Compound & Space group & Theory & Result \\
\hline
Ta$_{3}$NbCr$_{3}$ & P-6m2, #187 & r2SCAN meta-GGA & theoretical density 12.21 g cm⁻³; mean NN distance 2.589 Å; lattice parameter a 4.865 Å; cell length c 5.252 Å; average distance between Ta and its 14 nearest neighbours 2.921 Å; average distance between Nb and its 14 nearest neighbours 2.985 Å \\
Ba$_{3}$SrPd$_{2}$Ag$_{6}$Ga$_{8}$ & Fmm2, #42 & r2SCAN meta-GGA & theoretical density 7.029 g cm⁻³; mean NN distance 2.790 Å; lattice parameter a 9.183 Å; b lattice parameter 9.194 Å; cell length c 21.46 Å; average distance between Ba and its 18 nearest neighbours 3.603 Å \\